Calculated properties

According to r²SCAN+rVV10, PdSiS3 (space group C2/m) has a bulk modulus of 28 GPa. According to r2SCAN, HfGeTe3 (space group Pnma) has a bulk modulus of 15 GPa. Experiment gives Cr (Im-3m) a bulk modulus of 160.2 GPa. According to r2SCAN, A15 Cr has a bulk modulus of 275 GPa. According to r2SCAN, TaMo3 (space group Fm-3m) has a bulk modulus of 257 GPa.